First-principles data

Formula	Symmetry	Method	Permittivity at 633 nm (ε1)	Permittivity at 633 nm (ε2)
Y8ZnTe4Se3	R-3m	r2SCAN+rVV10	-0.25	5.9
Sr2GaAl2	C2/m	DFT (r2SCAN)	-1.5	14
Sr2Pt4As2P	I-4m2	DFT (r2SCAN)	0.53	16
Mg4Ag	R-3m	DFT (r2SCAN)	-27	8.0